First-principles data

| formula | space group | method | result |
|---|---|---|---|
| Au2SiS4 | P2/c | r²SCAN+rVV10 | net magnetic moment μ 0.00 μB per atom |
| La₂O₂(CO₃) | Ama2 | GGA-PBE | formation enthalpy -2.81 eV per atom |
| monoclinic CsSnCl3 | P21/c | r²SCAN | net magnetic moment μ 0.00 μB per atom |
| VSeCl | I4₁md | r²SCAN | mean atomic volume 21.9 Å³ per atom |